First-principles data

Within DFT-r2SCAN, Cr8N (space group P4_2/mnm) is found to have a wavenumber of the lowest-lying optical phonon at the Brillouin zone centre (negative if imaginary) of 133.3 1/cm.

CuAu-I-type PdMn was studied in DFT-PBEsol (remark: not the ground state), where its wavenumber of the lowest-lying optical phonon at the Brillouin zone centre (negative if imaginary) equals 198.9 1/cm.

Within rVV10, Sb5Se2 (space group I4/mmm) is found to have a wavenumber of the lowest-lying optical phonon at the Brillouin zone centre (negative if imaginary) of -79.80 1/cm.

SnZnY2O6 (space group C2/m) was studied in SevenNet-l3i5+D3(BJ) (machine-learned potential), where its wavenumber of the lowest-lying optical phonon at the Brillouin zone centre (negative if imaginary) equals -100.6 1/cm.

KCs3O8 (space group C2) was studied in DFT-PBEsol, where its wavenumber of the lowest-lying optical phonon at the Brillouin zone centre (negative if imaginary) equals 50.98 1/cm.

Within PET-MAD-S 1.6 (machine-learned potential), HgCd5S3Te3 (space group Cm) is found to have a wavenumber of the lowest-lying optical phonon at the Brillouin zone centre (negative if imaginary) of 23.35 1/cm.

Within SevenNet-l3i5 (machine-learned potential), CoPt2Mn (space group I4/mmm) (remark: not the ground state) is found to have a wavenumber of the lowest-lying optical phonon at the Brillouin zone centre (negative if imaginary) of 74.04 1/cm.

Within PET-OMat-S (machine-learned potential), Pd2Pt7Cu5W2 (space group I-42m) is found to have a wavenumber of the lowest-lying optical phonon at the Brillouin zone centre (negative if imaginary) of 68.15 1/cm.